Computed values

Measurements on Bi2GeO5 (orthorhombic, Cmc21) find an optical gap of 3.35 eV (powder, nanostructure, from absorption edge near 370 nm, nanosheet microflowers, UV-vis diffuse reflectance). At the GW (G0W0@r2SCAN) level, Bi2GeO5 (space group Cmc21) shows a calculated energy gap of 3.71 eV.

According to HSE06, CsK3Ta3BiO12 (space group R-3m) has a calculated energy gap of 1.85 eV.

At the PET-MAD-S 1.6 (machine-learned potential) level, Au2 Rh1 Y1 (space group I4̄m2) shows a C44 of 51.72 GPa, a ν_H of 0.343, a longitudinal wave speed c_L in a polycrystal of 3.794 km/s, a v_t (polycrystal) of 1.854 km/s and an elastic Debye temperature θ_D of 234.5 K.

According to r2SCAN, a neutral Rh vacancy in VRhSb (space group F-43m) (24-atom cell) has a DOS near E_F (about ±0.4 eV) of 0.494 states/eV per atom, a spin polarization P close to the Fermi level of 54.00 %, a total magnetic moment per cell of 9 μ_B and a largest atomic spin magnetic moment of 2.377 μ_B.

According to HSE06, the point defect Ge_Sn in S3 Sn2 Tl2 (space group C2/c) (site fraction 1/8) has a calculated maximum gap around the Fermi energy of 1.308 eV and a calculated energy of the lowest unoccupied state relative to the highest occupied state of 1.308 eV.

At the PBEsol level, zinc at the boron position (site 1 of 2) in Al₃As₆B₂In (space group P1, No. 1) (1 in 8) (remark: doubtful) shows a ΔE_sub of -1.95 eV.

At the r2SCAN level, the point defect As_N (next to 4 Ta) in N4 Ta2 Zr1 (space group Cmcm) (doped with 12.5% arsenic) shows a unit cell dimension a of 3.142 angstrom, a lattice parameter b of 10.60 angstrom, a cell length c of 10.21 angstrom, an average of the 4 shortest interatomic distances from the doping site of 2.595 angstrom and a relative change in volume per atom of 8.311 %.

According to MACE-MPA-0 (machine-learned potential), Ge substituting for P in Al2PBi (space group I-42d) (1 in 8) has a ΔE_sub of 1.32 eV.

At the SevenNet-l3i5 (machine-learned potential) level, La6GaSb2 (space group P-62m) shows a formation enthalpy of -0.78 eV/atom.

According to r2SCAN+D3(BJ)-ATM, the point defect Al_Cu in orthorhombic CuGeO₃ (site fraction 1/8) (remark: not the ground state) has a ΔE_sub of -5.03 eV.

At the HSE06 level, Au1 Co2 Na1 O4 (space group C2/m) shows an avg. distance from Au to its 2 NNs of 2.031 angstrom and an avg. distance from Na to its 2 NNs of 2.110 angstrom.

According to vdW-DF2, Cs3 O4 Tc1 (space group I4̄2m) (remark: doubtful) has a directionally averaged hole effective mass (harmonic mean) of 5.234 m_0.

At the HISS level, the (010) surface of LuSeO3Cl (space group Pnma) (10.2 Å film) shows a calculated energy gap of 6.63 eV.

According to ωB97X, Sb substituting for P in MgP2H10O10 (space group P-1) (1 in 4) has a calculated maximum gap around the Fermi energy of 10.50 eV and a calculated energy of the lowest unoccupied state relative to the highest occupied state of 10.50 eV.

According to r2SCAN, Cd1 Pt10 Sb1 Si2 (space group I4/mmm) has a DOS near E_F (about ±0.4 eV) of 0.286 states/eV per atom and an energy relative to the composition-weighted average of Pt₅CdSi and Pt₅SbSi in their P4/mmm forms of -43.91 meV atom⁻¹.

According to HSE06, the (112̄0) facet of C2 Ga1 Ge1 Sc4 (space group P6̄m2) (6.5 Å thick layer) has a work function of 2.59 eV.

According to PBEsol, the neutral point defect Co_Ni in Co2 Ni1 Si2 Ti1 (space group P2₁/m) (24-atom supercell, referenced to the pure elements) has an E_f of 0.05 eV.

At the PBEsol level, the (110) facet of Sc4 Zn1 Zr1 (space group P4/mmm) (9.1 Å thick layer) shows a work function of 3.23 eV.

According to r2SCAN+rVV10, a neutral Zn vacancy (site 1 of 5) in Ca2NiZn7 (space group P-4m2) (30-atom cell, from the pure elements) (remark: doubtful) has an E_f of 0.53 eV.

At the optPBE-vdW level, Ag5 Al4 Cu1 (space group Pm) shows a DOS near E_F (about ±0.4 eV) of 0.265 states/eV per atom.

According to PBEsol, the point defect Cd_Tl in S3 Se1 Ta1 Tl3 (space group R3m) (site fraction 1/12) has a total magnetic moment per cell of 0.983 μ_B and a largest atomic spin magnetic moment of 0.227 μ_B.

At the HSE06 level, the neutral point defect As_P in Al1 As2 In2 P1 (space group I4̄m2) (30-atom supercell, referenced to the pure elements) (remark: doubtful: it includes the strain energy of another functional's geometry) shows an E_f of -0.06 eV.

According to r2SCAN+D3(BJ), chalcopyrite LiGaTe₂ has a CBM effective mass of 0.51 m_0.

According to r2SCAN+D3(BJ), In1 S1 Se1 (space group Cm) has a bulk modulus K of 35 GPa.